Computed values

Task: estimate the r²SCAN result for La2Pd3Sn2 (space group C2/m, no. 12).
Answer: states at the Fermi level per eV per atom of its element (La 5d) 0.48, states at the Fermi level per eV per atom of its element (La 4f) 0.062, states at the Fermi level per eV per atom of its element (Pd 4d) 0.15, states at the Fermi level per eV per atom of its element (Sn 5s) 0.025 and states at the Fermi level per eV per atom of its element (Sn 5p) 0.42

Task: estimate the r²SCAN result for La2Rh3PtSi4 (space group P-4m2, no. 115).
Answer: shear modulus 55.0 GPa, Young's modulus 147 GPa, Poisson ratio 0.34, density 8.40 g/cm³, hydrostatic bulk modulus 153 GPa and universal anisotropy index 0.68